PBE0-D3(BJ)/SMD//B3LYP-D4 gives the aqueous cleavage of the Zn-O bond of Zn(OH)(H2O)2-OGa(OH)2(H2O) (a cluster model of an oxide of In, Ga, Zn or Sn, such as IGZO or ITO) by HF with H3O⁺ (3 further explicit waters, etchant at 1 mol/L, its parts already together, a path on which the metal first binds the new group) (remark: this method missed its lab check; includes the metal's uptake of water; the metal may hold too few waters; forms with a further bridge, which can be much lower, were left out) a G$_{rel}$ of the reactant complex (RC) at 25 °C, with the infinitely separated reactants set to zero of -74.8 kJ/mol.
ωB97M-V/C-PCM//B3LYP-D4 gives the wet-etch step in which HF in water breaks the Ga-O bond of the Ga$_{2}$O$_{3}$ cluster model GaF$_{2}$(H$_{2}$O)-OGa(OH)$_{2}$(H$_{2}$O) (1 M etchant, 3 more waters treated explicitly, bond from the metal to the incoming group forms first) (remark: this method missed its lab check; includes the metal's uptake of water; the metal may hold too few waters; forms with a further bridge, which can be much lower, were left out) a G$_{rel}$ of the reactant complex (RC) at 25 °C, with the infinitely separated reactants set to zero of -41.4 kJ/mol, a ΔG‡(TS1) vs. separated reactants (Ga–F formation + H transfer, 25 °C) of -19.3 kJ/mol, a Gibbs free energy of the intermediate (bond intact, new non-water ligand on the metal) relative to the separated reactants at 25 °C of -58.6 kJ/mol and a G(product complex) − G(separated reactants) at 25 °C of -39.8 kJ/mol.
ωB97M-V/C-PCM//B3LYP-D4 gives the reaction of the F⁻ anion with ScF$_{2}$(H$_{2}$O)–OSc(OH)$_{2}$(H$_{2}$O) (model compound for Sc$_{2}$O$_{3}$) that cleaves the Sc–O linkage in water (1 M etchant, 3 more waters treated explicitly, bond from the metal to the incoming group forms first) (remark: this method missed its lab check; includes the metal's uptake of water; the metal may hold too few waters; forms with a further bridge, which can be much lower, were left out) a G$_{rel}$ of the reactant complex (RC) at 25 °C, with the infinitely separated reactants set to zero of -112.6 kJ/mol, a G$_{rel}$ of the 1st intermediate (intact bond, new metal-bound group other than H2O, T = 25 °C, referenced to separated reactants) of -148.5 kJ/mol, a ΔG(TS2, 2 H transfers) vs. separated reactants at 25 °C of -94.9 kJ/mol, a free energy of intermediate 2, with the bond unbroken and a new non-aqua ligand on the metal centre, relative to the isolated reactants at 25 °C of -96.9 kJ/mol and a G(TS3, Sc-O breaking) − ΣG(isolated reactants) at 25 °C of -94.5 kJ/mol.
ωB97M-V/C-PCM//B3LYP-D4 gives the cleavage of the Si-N bond in Si(NH$_{2}$)(OH)$_{2}$-N(SiH$_{3}$)$_{2}$ (Si3N4 cluster model) by aqueous F⁻ in the presence of NH$_{4}$⁺ (associative mechanism, 3 additional explicit waters, preformed etchant complex at 1 mol/L) (remark: this method missed its lab check) a G$_{rel}$ of the reactant complex (RC) at 25 °C, with the infinitely separated reactants set to zero of 24.6 kJ/mol, a ΔG‡(TS1) vs. separated reactants (Si–F formation + H transfer, 25 °C) of 58.0 kJ/mol, a Gibbs free energy of the first intermediate (adduct) relative to the separated reactants at 25 °C of 3.8 kJ/mol, a ΔG$_{TS2}$ (Si-O bond forming + H transfer, T = 25 °C, relative to the free reactants) of 35.9 kJ/mol, a second-intermediate free energy referenced to the free reactants (adduct, 25 °C) of 12.1 kJ/mol and a G(TS3, H transfer) − G(isolated reactants) at 25 °C of 36.7 kJ/mol.
ωB97M-V/SMD//B3LYP-D4 gives the aqueous cleavage of the Si-P bond of SiH2(OH)-PH2 (a cluster model of phosphorus-doped silicon) by HF with H3O⁺ (associative mechanism, 3 additional explicit waters, preformed etchant complex at 1 mol/L) (remark: this method missed its lab check) a G$_{rel}$ of the reactant complex (RC) at 25 °C, with the infinitely separated reactants set to zero of 26.7 kJ/mol, a G(TS1) − ΣG(isolated reactants) at 25 °C (Si–F bond formation and 2 H transfers) of 52.4 kJ/mol, a Gibbs free energy of the first intermediate (adduct) relative to the separated reactants at 25 °C of 11.5 kJ/mol, a relative Gibbs energy of TS2 (hydrogen transfer, 25 °C, separated reactants as zero) of 46.2 kJ/mol, a second-intermediate free energy referenced to the free reactants (adduct, 25 °C) of 8.7 kJ/mol and a Gibbs free energy change for forming the third intermediate (adduct) from the isolated reactants at 25 °C of -10.8 kJ/mol.
r2SCAN-D4/SMD//B3LYP-D4 predicts that the Si–Si cleavage step in silicon wet etching by aqueous HF$_{2}$⁻ with NH$_{4}$⁺ (cluster model Si(SiH$_{3}$)$_{3}$-SiH$_{3}$) (reactants plus 3 explicit H2O, preformed etchant complex conc. 1 M, direct non-adduct route) (remark: this method missed its lab check) has a G$_{rel}$ of the reactant complex (RC) at 25 °C, with the infinitely separated reactants set to zero of 32.9 kJ/mol, a TS ΔG relative to infinitely separated reactants, Si-F bond formation, Si-Si bond cleavage and H transfer, 25 °C of 143.4 kJ/mol and a G(product complex) − G(separated reactants) at 25 °C of -10.2 kJ/mol.
ωB97M-V/SMD//B3LYP-D4 gives the aqueous cleavage of the Zn-O bond of Zn(OH)(H2O)2-OSn(OH)3 (a cluster model of an oxide of In, Ga, Zn or Sn, such as IGZO or ITO) by HF with H3O⁺ (3 further explicit waters, etchant at 1 mol/L, its parts already together, a path on which the metal first binds the new group) (remark: this method missed its lab check; includes the metal's uptake of water; the metal may hold too few waters; forms with a further bridge, which can be much lower, were left out) a G$_{rel}$ of the reactant complex (RC) at 25 °C, with the infinitely separated reactants set to zero of -164.6 kJ/mol, a first transition-state free energy referenced to the reactants at infinite separation (zinc–fluorine bond formation, 25 °C) of -153.0 kJ/mol, a G$_{rel}$ of the 1st intermediate (intact bond, new metal-bound group other than H2O, T = 25 °C, referenced to separated reactants) of -170.0 kJ/mol, a relative Gibbs energy of TS2 (hydrogen transfer, 25 °C, separated reactants as zero) of -124.7 kJ/mol, a free energy of intermediate 2, with the bond unbroken and a new non-aqua ligand on the metal centre, relative to the isolated reactants at 25 °C of -143.3 kJ/mol and a G(TS3, Zn-O breaking) − ΣG(isolated reactants) at 25 °C of -135.9 kJ/mol.
ωB97M-V/SMD//B3LYP-D4 gives the aqueous oxidation of the Si-Sb bond of SiH2(OH)-SbH2 (a cluster model of antimony-doped silicon) by H2O2 with NH3 (3 further explicit waters, etchant at 1 mol/L, its parts already together, multistep oxidation) (remark: this method missed its lab check) a G$_{rel}$ of the reactant complex (RC) at 25 °C, with the infinitely separated reactants set to zero of 23.1 kJ/mol, a first transition-state free energy referenced to the reactants at infinite separation (silicon–oxygen bond formation, 25 °C) of 48.4 kJ/mol, a Gibbs free energy of the first intermediate (adduct) relative to the separated reactants at 25 °C of 29.8 kJ/mol, a Gibbs free energy of the second intermediate (bond cleaved, new group on the central atom) relative to the separated reactants at 25 °C of 11.6 kJ/mol, a Gibbs energy of the third transition state relative to the separated reactants (Sb-O forms, O-O breaks and H transfer, 25 °C) of 30.3 kJ/mol and a G(product complex) − G(separated reactants) at 25 °C of -414.9 kJ/mol.
DLPNO-CCSD(T)/CBS//B3LYP-D4 plus ωB97M-V/SMD solvation predicts that the aqueous cleavage of the Si-C bond of SiF3-CH2SiH3 (a cluster model of SiC or SiCO) by NH2O⁻ (3 further explicit waters, etchant at 1 mol/L, associative path) (remark: this method missed its lab check) has a G$_{rel}$ of the reactant complex (RC) at 25 °C, with the infinitely separated reactants set to zero of 29.8 kJ/mol, a Gibbs free energy of the first intermediate (adduct) relative to the separated reactants at 25 °C of -46.6 kJ/mol, a free energy of the second transition state (formation of the Si–O bond) relative to the isolated reactants at 25 °C of -3.1 kJ/mol, a second-intermediate free energy referenced to the free reactants (adduct, 25 °C) of -10.2 kJ/mol, a Gibbs energy ΔG of transition state 3 (involving 3 hydrogen transfers) at 25 °C referenced to the reactants at infinite separation of 40.1 kJ/mol and a Gibbs free energy change for forming the third intermediate (adduct) from the isolated reactants at 25 °C of -10.5 kJ/mol.
ωB97M-V/C-PCM//B3LYP-D4 predicts that the Si–O bond-breaking reaction in the etching of SiO$_{2}$ by aqueous OH⁻ with N(CH$_{3}$)$_{4}$⁺, modeled by the Si(OSiH$_{3}$)(OH)F-OSiH$_{3}$ cluster (associative mechanism, 3 additional explicit waters, preformed etchant complex at 1 mol/L) (remark: this method missed its lab check) has a G$_{rel}$ of the reactant complex (RC) at 25 °C, with the infinitely separated reactants set to zero of -41.1 kJ/mol, a G(TS1) − ΣG(isolated reactants) at 25 °C (Si–O bond formation and 2 H transfers) of 11.6 kJ/mol, a free energy of the adduct intermediate relative to the isolated reactants at 25 °C of -41.5 kJ/mol, a ΔG of TS2 vs. separated reactants (Si–O cleavage, 25 °C) of -2.5 kJ/mol and a G(product complex) − G(separated reactants) at 25 °C of -34.6 kJ/mol.
ωB97M-V/SMD//B3LYP-D4 predicts that the aqueous cleavage of the Si-Si bond of Si(OH)-Si at a corner of a ten-atom cage cut from silicon and capped with H, as on a (111) face (a cluster model of silicon) by HF with H3O⁺ (associative mechanism, 3 additional explicit waters, preformed etchant complex at 1 mol/L) (remark: this method missed its lab check) has a G$_{rel}$ of the reactant complex (RC) at 25 °C, with the infinitely separated reactants set to zero of 20.3 kJ/mol, a ΔG‡(TS1) vs. separated reactants (Si–F formation + H transfer, 25 °C) of 82.0 kJ/mol, a free energy of the adduct intermediate relative to the isolated reactants at 25 °C of 71.9 kJ/mol, a free energy of the second transition state (Si–Si bond breaking, 3 hydrogen transfers) with respect to the isolated reactants at 25 °C of 109.9 kJ/mol and a G(product complex) − G(separated reactants) at 25 °C of -70.5 kJ/mol.
ωB97M-V/C-PCM//B3LYP-D4 predicts that the aqueous oxidation of the Si-Si bond of Si(SiH3)2(OH)-SiH3 (a cluster model of silicon) by H2O2 (4 further explicit waters, etchant at 1 mol/L, multistep oxidation) (remark: this method missed its lab check) has a G$_{rel}$ of the reactant complex (RC) at 25 °C, with the infinitely separated reactants set to zero of 19.9 kJ/mol, a free energy of the adduct intermediate relative to the isolated reactants at 25 °C of 84.5 kJ/mol, a second transition-state free energy at 25 °C for silicon–oxygen bond formation with hydrogen transfer and cleavage of the Si–Si and O–O bonds, referenced to infinitely separated reactants of 96.7 kJ/mol and a G(product complex) − G(separated reactants) at 25 °C of -500.8 kJ/mol.
PBE0-D3(BJ)/SMD//B3LYP-D4 predicts that the aqueous oxidation of the Si-Si bond of SiF3-SiH(SiH3)2 (a cluster model of silicon) by peracetic acid (3 further explicit waters, etchant at 1 mol/L, multistep oxidation) (remark: this method missed its lab check) has a G$_{rel}$ of the reactant complex (RC) at 25 °C, with the infinitely separated reactants set to zero of 30.1 kJ/mol, a ΔG‡(TS1) vs. separated reactants (Si–O formation + H transfer, 25 °C) of 33.0 kJ/mol, a free energy of the adduct intermediate relative to the isolated reactants at 25 °C of 20.0 kJ/mol, a Gibbs energy of the second transition state relative to the separated reactants, 2 Si-O bonds form, Si-Si breaks and O-O breaks, 25 °C of 39.3 kJ/mol and a G(product complex) − G(separated reactants) at 25 °C of -484.3 kJ/mol.
PBE0-D3(BJ)/SMD//B3LYP-D4 predicts that aqueous-phase Si–N bond breaking by H$_{3}$PO$_{4}$ in silicon nitride modeled by the SiF$_{3}$-N(SiH$_{3}$)$_{2}$ cluster (1 further explicit water, etchant at 1 mol/L, associative path) (remark: this method missed its lab check) has a G$_{rel}$ of the reactant complex (RC) at 25 °C, with the infinitely separated reactants set to zero of 29.9 kJ/mol, a first transition-state free energy referenced to the reactants at infinite separation (silicon–oxygen bond formation, 25 °C) of 33.4 kJ/mol, a Gibbs free energy of the first intermediate (adduct) relative to the separated reactants at 25 °C of 16.8 kJ/mol, a relative Gibbs energy of TS2 (hydrogen transfer, 25 °C, separated reactants as zero) of 38.7 kJ/mol, a second-intermediate free energy referenced to the free reactants (adduct, 25 °C) of 13.5 kJ/mol and a G(TS3, Si-N breaking) − ΣG(isolated reactants) at 25 °C of 27.5 kJ/mol.
PBE0-D3(BJ)/SMD//B3LYP-D4 gives the aqueous cleavage of the Si-N bond of SiCl(OH)2-NHSiH3 (a cluster model of nitride with leftover Cl) by H2F3⁻ (3 additional explicit water molecules, 1 M etchant, associative mechanism) (remark: this method missed its lab check) a G$_{rel}$ of the reactant complex (RC) at 25 °C, with the infinitely separated reactants set to zero of 5.2 kJ/mol, a ΔG‡(TS1) vs. separated reactants (Si–F formation + H transfer, 25 °C) of 37.8 kJ/mol, a Gibbs free energy of the first intermediate (adduct) relative to the separated reactants at 25 °C of 2.1 kJ/mol, a relative Gibbs energy of TS2 (hydrogen transfer, 25 °C, separated reactants as zero) of 16.4 kJ/mol, a second-intermediate free energy referenced to the free reactants (adduct, 25 °C) of -10.7 kJ/mol and a G(TS3, Si-N breaking) − ΣG(isolated reactants) at 25 °C of 2.5 kJ/mol.
LC-ωPBE-D3(BJ)/SMD//B3LYP-D4 gives the reaction of aqueous OH⁻ and N(CH$_{3}$)$_{4}$⁺ with Si(SiH$_{3}$)$_{2}$(OH)-H that breaks its Si-H bond (a cluster representing silicon) (associative mechanism, 3 additional explicit waters, preformed etchant complex at 1 mol/L) (remark: this method missed its lab check) a G$_{rel}$ of the reactant complex (RC) at 25 °C, with the infinitely separated reactants set to zero of -16.6 kJ/mol, a ΔG‡(TS1) vs. separated reactants (Si–O formation + H transfer, 25 °C) of 29.8 kJ/mol, a Gibbs free energy of the first intermediate (adduct) relative to the separated reactants at 25 °C of 8.0 kJ/mol, a Gibbs free energy of the second intermediate (bond cleaved, new group on the central atom) relative to the separated reactants at 25 °C of 22.0 kJ/mol and a G(product complex) − G(separated reactants) at 25 °C of -89.5 kJ/mol.
LC-ωPBE-D3(BJ)/SMD//B3LYP-D4 predicts that the aqueous cleavage of the Si-Si bond of SiH(OSiH3)2-SiH3 (a cluster model of silicon's native oxide) by water (helped by NH3) (3 additional explicit water molecules, 1 M etchant, associative mechanism) (remark: this method missed its lab check) has a G$_{rel}$ of the reactant complex (RC) at 25 °C, with the infinitely separated reactants set to zero of 33.6 kJ/mol, a ΔG‡(TS1) vs. separated reactants (Si–O formation + H transfer, 25 °C) of 48.0 kJ/mol, a Gibbs free energy of the first intermediate (adduct) relative to the separated reactants at 25 °C of 30.6 kJ/mol, a Gibbs free energy of TS2 (Si–Si bond cleavage) relative to the separated reactants at 25 °C of 61.5 kJ/mol, a Gibbs free energy of the second intermediate (bond cleaved, new group on the central atom) relative to the separated reactants at 25 °C of 32.2 kJ/mol and a G(product complex) − G(separated reactants) at 25 °C of -94.5 kJ/mol.
ωB97M-V/SMD//B3LYP-D4 gives aqueous Si-N acid hydrolysis of Si(NH$_{2}$)$_{2}$(OH)-NHSiH$_{3}$ (SiN cluster model) with H$_{3}$O⁺ (4 additional explicit water molecules, 1 M etchant, associative mechanism) (remark: this method missed its lab check) a G$_{rel}$ of the reactant complex (RC) at 25 °C, with the infinitely separated reactants set to zero of -21.6 kJ/mol, a first transition-state free energy referenced to the reactants at infinite separation (silicon–oxygen bond formation, 25 °C) of -4.3 kJ/mol, a Gibbs free energy of the first intermediate (adduct) relative to the separated reactants at 25 °C of -21.6 kJ/mol, a second-intermediate free energy referenced to the free reactants (adduct, 25 °C) of -7.6 kJ/mol, a Gibbs free energy change for forming the third intermediate (adduct) from the isolated reactants at 25 °C of -68.3 kJ/mol and a G(TS4) − G(separated reactants) for Si–O bond formation at 25 °C of -18.8 kJ/mol.
PBE0-D3(BJ)/SMD//B3LYP-D4 predicts that the Si-O bond-breaking step in the wet etch of Si(CH$_{3}$)$_{2}$(OH)-OSi(OH)$_{3}$ (low-k organosilicate glass cluster model) by aqueous F⁻ with NH$_{4}$⁺ (associative mechanism, 3 additional explicit waters, preformed etchant complex at 1 mol/L) (remark: this method missed its lab check) has a G$_{rel}$ of the reactant complex (RC) at 25 °C, with the infinitely separated reactants set to zero of -2.6 kJ/mol, a first transition-state free energy referenced to the reactants at infinite separation (silicon–fluorine bond formation, 25 °C) of 71.8 kJ/mol, a free energy of the adduct intermediate relative to the isolated reactants at 25 °C of 52.7 kJ/mol, a relative Gibbs energy of TS2 (Si-O cleavage and H transfer, 25 °C, separated reactants = 0) of 68.0 kJ/mol and a G(product complex) − G(separated reactants) at 25 °C of 23.2 kJ/mol.
ωB97M-V/C-PCM//B3LYP-D4 predicts that OH⁻-induced splitting of Al(OH)$_{2}$(H$_{2}$O)-AsH$_{2}$ (AlAs model cluster) at its Al–As bond under aqueous conditions (3 additional explicit water molecules, 1 M etchant, hydrolysis) (remark: this method missed its lab check; includes the metal's uptake of water; the metal may hold too few waters) has a G$_{rel}$ of the reactant complex (RC) at 25 °C, with the infinitely separated reactants set to zero of -84.3 kJ/mol, a G(TS1) − G(separated reactants) for Al–As scission at 25 °C of -63.4 kJ/mol, a relative Gibbs energy of the intermediate with respect to the separated reactants, with the bond broken and no new group other than water on the metal, at 25 °C of -81.2 kJ/mol and a G(product complex) − G(separated reactants) at 25 °C of -139.6 kJ/mol.
r2SCAN-D4/SMD//B3LYP-D4 predicts that the aqueous-phase hydrolysis of the Al-N linkage by H3O⁺ in the AlCl2(H2O)-NH2 cluster representing AlN (microsolvated by 3 additional H2O, c(etchant) = 1 mol/L, bond hydrolysis) (remark: this method missed its lab check; includes the metal's uptake of water; the metal may hold too few waters) has a G$_{rel}$ of the reactant complex (RC) at 25 °C, with the infinitely separated reactants set to zero of -17.1 kJ/mol, a Gibbs free energy of the TS relative to separated reactants, Al-N cleavage with H transfer, at 25 °C of 40.5 kJ/mol and a G(product complex) − G(separated reactants) at 25 °C of -22.4 kJ/mol.
ωB97M-V/C-PCM//B3LYP-D4 gives the H$_{3}$PO$_{4}$-mediated cleavage of the Si(CH$_{3}$)$_{2}$-O Si-O bond in ring Si(CH$_{3}$)$_{2}$O(SiH$_{2}$O)$_{2}$ (low-k organosilicate cluster model), in water (3 more waters included explicitly, 1 mol dm⁻³ etchant, proceeds directly with no adduct) (remark: this method missed its lab check) a G$_{rel}$ of the reactant complex (RC) at 25 °C, with the infinitely separated reactants set to zero of 35.4 kJ/mol, a ΔG$_{TS}$ vs. isolated reactants (Si–O formation + Si–O scission + 3 H transfers, T = 25 °C) of 110.2 kJ/mol and a G(product complex) − G(separated reactants) at 25 °C of 6.6 kJ/mol.
ωB97M-V/C-PCM//B3LYP-D4 gives the aqueous oxidation of the Si-Si bond of SiH-Si at a corner of a ten-atom cage cut from silicon and capped with H, as on a (111) face (a cluster model of silicon) by H2O2 with NH3 (3 further explicit waters, etchant at 1 mol/L, its parts already together, multistep oxidation) (remark: this method missed its lab check) a G$_{rel}$ of the reactant complex (RC) at 25 °C, with the infinitely separated reactants set to zero of 34.1 kJ/mol, a first transition-state free energy referenced to the reactants at infinite separation (silicon–oxygen bond formation, 25 °C) of 69.4 kJ/mol, a G(intermediate) − G(separated reactants) with the bond still intact at 25 °C of 50.4 kJ/mol, a Gibbs energy at 25 °C of the 2nd TS (forming bond Si–O, breaking bonds Si–Si and O–O) minus that of the separated reactants of 80.5 kJ/mol and a G(product complex) − G(separated reactants) at 25 °C of -423.6 kJ/mol.
r2SCAN-D4/SMD//B3LYP-D4 predicts that the aqueous cleavage of the Si-O bond of Si(C(CH3)3)(OH)2-OSiH3 (a cluster model of a low-k film or a silane's monolayer) by acid hydrolysis with H3O⁺ (3 further explicit waters, etchant at 1 mol/L, associative path) (remark: this method missed its lab check; probably too high, as the hydronium must stay beside the bond) has a G$_{rel}$ of the reactant complex (RC) at 25 °C, with the infinitely separated reactants set to zero of 23.3 kJ/mol, a G(TS1) − ΣG(isolated reactants) at 25 °C (Si–O bond formation and 2 H transfers) of 101.3 kJ/mol, a free energy of the adduct intermediate relative to the isolated reactants at 25 °C of 102.9 kJ/mol and a G(product complex) − G(separated reactants) at 25 °C of 42.8 kJ/mol.
r2SCAN-D4/SMD//B3LYP-D4 predicts that the aqueous cleavage of the Zn-O bond of Zn(OH)(H2O)2-OZn(OH)(H2O)2 (a cluster model of an oxide of In, Ga, Zn or Sn, such as IGZO or ITO) by two HF (3 additional explicit water molecules, 1 M preassociated etchant, incoming ligand binds to the metal first) (remark: this method missed its lab check; includes the metal's uptake of water; the metal may hold too few waters; forms with a further bridge, which can be much lower, were left out) has a G$_{rel}$ of the reactant complex (RC) at 25 °C, with the infinitely separated reactants set to zero of -72.9 kJ/mol, a first transition-state free energy referenced to the reactants at infinite separation (zinc–fluorine bond formation, 25 °C) of -58.0 kJ/mol, a G$_{rel}$ of the 1st intermediate (intact bond, new metal-bound group other than H2O, T = 25 °C, referenced to separated reactants) of -79.8 kJ/mol, a free energy of the second transition state (formation of the Zn–F bond) relative to the isolated reactants at 25 °C of -56.2 kJ/mol, a free energy of intermediate 2, with the bond unbroken and a new non-aqua ligand on the metal centre, relative to the isolated reactants at 25 °C of -79.7 kJ/mol and a G(TS3, H transfer) − G(isolated reactants) at 25 °C of -56.5 kJ/mol.
LC-ωPBE-D3(BJ)/SMD//B3LYP-D4 predicts that Zn-Te bond breaking by acid hydrolysis (H$_{3}$O⁺, aqueous) in the Zn(OH)(H$_{2}$O)$_{2}$-TeH cluster model of ZnTe (3 additional explicit water molecules, 1 M etchant, hydrolysis) (remark: this method missed its lab check; includes the metal's uptake of water; the metal may hold too few waters) has a G$_{rel}$ of the reactant complex (RC) at 25 °C, with the infinitely separated reactants set to zero of -32.5 kJ/mol, a Gibbs free energy of activation for Zn–Te bond cleavage at 25 °C relative to the separated reactants of 11.3 kJ/mol and a G(product complex) − G(separated reactants) at 25 °C of -8.9 kJ/mol.
ωB97M-V/C-PCM//B3LYP-D4 gives the aqueous cleavage of the Si-Ge bond of Si(OH)-Ge at a corner of a ten-atom cage cut from silicon and capped with H, as on a (111) face, with Si elsewhere (a cluster model of SiGe) by F⁻ (3 additional explicit water molecules, 1 M etchant, associative mechanism) (remark: this method missed its lab check) a G$_{rel}$ of the reactant complex (RC) at 25 °C, with the infinitely separated reactants set to zero of 21.0 kJ/mol, a first transition-state free energy referenced to the reactants at infinite separation (silicon–fluorine bond formation, 25 °C) of 36.5 kJ/mol, a Gibbs free energy of the first intermediate (adduct) relative to the separated reactants at 25 °C of 12.5 kJ/mol, a Gibbs free energy of the second intermediate (bond cleaved, new group on the central atom) relative to the separated reactants at 25 °C of 12.5 kJ/mol, a G(TS3, H transfer) − G(isolated reactants) at 25 °C of 46.2 kJ/mol and a G(product complex) − G(separated reactants) at 25 °C of -25.8 kJ/mol.
PBE0-D3(BJ)/SMD//B3LYP-D4 gives HF$_{2}$⁻-induced splitting of Al(OH)F(H$_{2}$O)-OAl(OH)$_{2}$(H$_{2}$O) (Al$_{2}$O$_{3}$ model cluster) at its Al–O bond under aqueous conditions (1 M etchant, 3 more waters treated explicitly, bond from the metal to the incoming group forms first) (remark: this method missed its lab check; includes the metal's uptake of water; the metal may hold too few waters; forms with a further bridge, which can be much lower, were left out) a G$_{rel}$ of the reactant complex (RC) at 25 °C, with the infinitely separated reactants set to zero of -20.0 kJ/mol and a first transition-state free energy referenced to the reactants at infinite separation (aluminum–fluorine bond formation, 25 °C) of 8.5 kJ/mol.
r2SCAN-D4/SMD//B3LYP-D4 predicts that HF$_{2}$⁻-induced splitting of MoO$_{2}$(OH)-OMoO$_{2}$OH (MoO$_{3}$ model cluster) at its Mo–O bond under aqueous conditions (1 more explicit water molecule(s), etchant 1 M, mechanism in which the metal first takes up the new group) (remark: this method missed its lab check; includes the metal's uptake of water; the metal may hold too few waters; with so few waters the separated reactants lie too high, so the etchant seems too reactive; forms with a further bridge, which can be much lower, were left out) has a G$_{rel}$ of the reactant complex (RC) at 25 °C, with the infinitely separated reactants set to zero of -27.7 kJ/mol, a ΔG‡(TS1) vs. separated reactants (Mo–F formation + H transfer, 25 °C) of -14.4 kJ/mol, a G$_{rel}$ of the 1st intermediate (intact bond, new metal-bound group other than H2O, T = 25 °C, referenced to separated reactants) of -47.5 kJ/mol, a ΔG$_{TS2}$ (Mo-F bond forming + H transfer, T = 25 °C, relative to the free reactants) of -41.2 kJ/mol, a free energy of intermediate 2, with the bond unbroken and a new non-aqua ligand on the metal centre, relative to the isolated reactants at 25 °C of -57.5 kJ/mol and a ΔG(TS3, Mo–O cleavage + H transfer) vs. separated reactants at 25 °C of -34.1 kJ/mol.
ωB97M-V/SMD//B3LYP-D4 gives the Ge–Si bond-breaking reaction in the etching of SiGe by aqueous OH⁻ with N(CH$_{3}$)$_{4}$⁺, modeled by the GeH$_{2}$(OH)-SiH$_{3}$ cluster (associative mechanism, 3 additional explicit waters, preformed etchant complex at 1 mol/L) (remark: this method missed its lab check) a G$_{rel}$ of the reactant complex (RC) at 25 °C, with the infinitely separated reactants set to zero of 6.5 kJ/mol, a ΔG‡(TS1) vs. separated reactants (Ge–O formation + H transfer, 25 °C) of 31.7 kJ/mol, a Gibbs free energy of the first intermediate (adduct) relative to the separated reactants at 25 °C of 26.7 kJ/mol, a ΔG of TS2 vs. separated reactants (Ge–Si cleavage, 25 °C) of 82.8 kJ/mol, a Gibbs free energy of the second intermediate (bond cleaved, new group on the central atom) relative to the separated reactants at 25 °C of 63.0 kJ/mol and a G(TS3, H transfer) − G(isolated reactants) at 25 °C of 79.5 kJ/mol.
ωB97M-V/C-PCM//B3LYP-D4 gives the aqueous cleavage of the In-N bond of InF2(H2O)-NHIn(OH)2(H2O) (a cluster model of InN) by HCl (3 further explicit waters, etchant at 1 mol/L, its parts already together, a path on which the metal first binds the new group) (remark: this method missed its lab check; includes the metal's uptake of water; the metal may hold too few waters; forms with a further bridge, which can be much lower, were left out) a G$_{rel}$ of the reactant complex (RC) at 25 °C, with the infinitely separated reactants set to zero of -126.1 kJ/mol, a first transition-state free energy referenced to the reactants at infinite separation (indium–chlorine bond formation, 25 °C) of -111.2 kJ/mol, a Gibbs free energy of the intermediate (bond intact, new non-water ligand on the metal) relative to the separated reactants at 25 °C of -155.5 kJ/mol, a relative Gibbs energy of TS2 (In-N cleavage and H transfer, 25 °C, separated reactants = 0) of -75.2 kJ/mol and a G(product complex) − G(separated reactants) at 25 °C of -159.2 kJ/mol.
LC-ωPBE-D3(BJ)/SMD//B3LYP-D4 predicts that the aqueous oxidation of the Si-H bond of Si(OSiH3)2(SiH3)-H (a cluster model of silicon's native oxide) by H2SO5 (3 further explicit waters, etchant at 1 mol/L, its parts already together, multistep oxidation) (remark: this method missed its lab check) has a G$_{rel}$ of the reactant complex (RC) at 25 °C, with the infinitely separated reactants set to zero of 30.2 kJ/mol, a G(TS1) − ΣG(isolated reactants) at 25 °C (Si–O bond formation and 3 H transfers) of 81.9 kJ/mol, a relative Gibbs free energy of transition state 2 vs. separated reactants, H–O bond forming, Si–H and O–O bonds breaking and 3 H transfers, at 25 °C of 129.1 kJ/mol and a G(product complex) − G(separated reactants) at 25 °C of -447.5 kJ/mol.